Simulation summary

Task: estimate the HSE06 result for TlKO (C2/m).
Answer: calculated band gap Eg 1.88 eV

Q: What does HSE06 give for Bi2Sn5I10 (R-3m)?
A: The calculated band gap Eg is 0.60 eV.